Formula  Symmetry  Method  ω_max(Γ) of the simulation cell [cm-1]
CsRbTl₂Cl₆  F4̄3m, cubic  PET-OMat-S (machine-learned potential)  226.9
ZnI₂  P3̄m1, trigonal  DFT (LDA)  173.8